First-principles data

Crystal, Space group, System, Theory, E_vac − E_VBM [eV]
SrAuP, #198, "(001) surface, film thickness 9.8 Å", HISS, 4.18
YAgSe2, #19, "(001) surface, film thickness 13.6 Å", HSE06, 6.45